DFT (r2SCAN) run on Au2Cu3Sr (P6/mmm, No. 191) finished: field gradient Vzz (Au) = -23.3 ×10²¹ V/m², field gradient's asymmetry (Au) = 0.00, quadrupole coupling size (Au) = 308 MHz, highest NQR line (Au) = 154 MHz
DFT (r2SCAN) run on CaGe2IrPt (I-4m2, No. 119) finished: field gradient Vzz (Ir) = -8.80 ×10²¹ V/m², field gradient's asymmetry (Ir) = 0.00
r2SCAN+rVV10 run on AgCl8Hg2Rb3 (P-3m1, No. 164) finished: field gradient Vzz (Hg) = -22.0 ×10²¹ V/m², field gradient's asymmetry (Hg) = 0.00, quadrupole coupling size (Hg) = 206 MHz, highest NQR line (Hg) = 103 MHz
r2SCAN+rVV10 run on Rb6HgSe4 (P63mc) finished: field gradient Vzz (Hg) = 2.15 ×10²¹ V/m², field gradient's asymmetry (Hg) = 0.00, quadrupole coupling size (Hg) = 20.1 MHz, highest NQR line (Hg) = 10.0 MHz
DFT (r2SCAN) run on Au4Al (I4/m) finished: field gradient Vzz (Au) = 2.80 ×10²¹ V/m², field gradient's asymmetry (Au) = 0.93, quadrupole coupling size (Au) = 37.1 MHz, highest NQR line (Au) = 21.0 MHz
DFT (r2SCAN) run on Al2BaPt3 (P6/mmm, No. 191) finished: field gradient Vzz (Pt) = -8.15 ×10²¹ V/m², field gradient's asymmetry (Pt) = 0.74
r2SCAN+rVV10 run on K2TlIrBr6 (R-3) finished: field gradient Vzz (Ir) = -1.42 ×10²¹ V/m², field gradient's asymmetry (Ir) = 0.00, quadrupole coupling size (Ir) = 28.1 MHz, highest NQR line (Ir) = 14.0 MHz
DFT (r2SCAN) run on Ag5Au2Ge (Pbam, No. 55) finished: field gradient Vzz (Au) = -4.68 ×10²¹ V/m², field gradient's asymmetry (Au) = 0.24, quadrupole coupling size (Au) = 61.9 MHz, highest NQR line (Au) = 31.3 MHz